DFT results

crystal; space group; system; functional; calculated smallest direct gap [eV]
BaMgAsH; P4/nmm; -; r2SCAN+D3(BJ); 1.845
monoclinic K2Na2ThO4; C2/m; (001) facet, 7.1 Å thick film; GGA-PBEsol; 1.663